DFT results

Calculations on As2Fe8PbSb [#107] with PBE (remark: doubtful: it includes the strain energy of another functional's geometry) yield an energy of mixing ΔE_mix (reference states: Fe4SbAs and Fe4PbAs, both in space group P4mm) of -2.441 meV/atom.